When NiAl(100) (space group C2/m, #12) (21.4 Å film) is calculated with r2SCAN+rVV10, the density of states within about 0.2 eV of the Fermi energy is 0.541 states/eV per atom.
When WC-type TaN is calculated with PBE, the density of states within about 0.2 eV of the Fermi energy is 0.033 states/eV per atom.
We ran LDA on CaCo2P2(100) (space group I4/mmm, #139) (3.8 Å film) and found that its density of states within about 0.2 eV of the Fermi energy is 0.916 states/eV per atom and its largest local spin magnetic moment μ_spin is 0.000 Bohr magnetons.
We ran r2SCAN on WMo2 (space group P-3m1) and found that its density of states within about 0.2 eV of the Fermi energy is 0.502 states/eV per atom and its Fermi-surface average of v_F is 8.013 10⁵ m/s.
When ordered W0.5Mo0.5N(100) (space group Pnnm, #58) (7.3 Å film) is calculated with PBEsol, the density of states within about 0.2 eV of the Fermi energy is 0.414 states/eV per atom.
We ran r2SCAN on the (110) surface of VMoNi4 (space group C2/m) (4.9 Å film) and found that its density of states within about 0.2 eV of the Fermi energy is 1.333 states/eV per atom.
When the (101) surface of ThCr2Si2-type LaCo2P2 (space group I4/mmm) (3.5 Å film) is calculated with PBEsol, the density of states within about 0.2 eV of the Fermi energy is 0.917 states/eV per atom, the near-E_F spin polarization is -41.57 % and the largest local spin magnetic moment μ_spin is 0.320 Bohr magnetons.
When ZnAl2(10-10) (space group P-3m1, #164) (14.5 Å film) is calculated with r2SCAN+D4, the density of states within about 0.2 eV of the Fermi energy is 0.305 states/eV per atom.